Simulation summary

Ge2CdS2Te (P3m1) | DFT-PBEsol | ΔE_f -0.26 eV atom⁻¹
Y₃Zn₂Ga (C2/m) | r2SCAN+SOC | V/N 22.7 Å^3/atom
Y₃Au₂Ge (P4/mmm) | PET-MAD-S 1.6 (machine-learned potential) | Voigt–Reuss–Hill shear modulus 20.00 GPa | VRH Young's modulus 55.14 GPa | C11 91.09 GPa | C12 72.64 GPa | C13 60.30 GPa | C33 113.7 GPa
Ba₂NiSi₃ (Pmm2) | DFT-PBEsol | room-temperature resistivity 91.7 micro-ohm cm
Ba₂Mn₂FeCoP₄ (C222), at a pressure of 6 GPa | DFT-r2SCAN | V/N 17.0 Å^3/atom
NaAcSeTe (R3m) | DFT-PBEsol | ΔE_f -1.52 eV atom⁻¹
HfTaAl (Ima2) | DFT-r2SCAN | dimensionless electron–phonon coupling λ_el-ph 0.503 | electronic mean free path at T = 300 K 5.195 nm
CaTa2O6 (C2/m) | vdW-DF2 | ΔE_f -3.40 eV atom⁻¹